DFT results

crystal; system; functional; remark; ¹⁷O quadrupole coupling constant (C_Q) [MHz]; electric field gradient asymmetry parameter
amorphous InGaZnO4 of low density (4.75 g/cm³); "O atom (neighbours In at 2.09 Å (which has 5 O), In at 2.14 Å (5 O), In at 2.22 Å (5 O), In at 2.32 Å (5 O); 2.66 Å from the defect) at an O vacancy (charge +2; the missing O was bonded to 3 In; nearest metals In at 2.3 Å, In at 2.5 Å, In at 2.7 Å, Ga at 3.2 Å and Ga at 3.6 Å)"; HSE06 on r²SCAN geometries; "such values missed their lab check; a learned potential made the glass"; -3.26; 0.59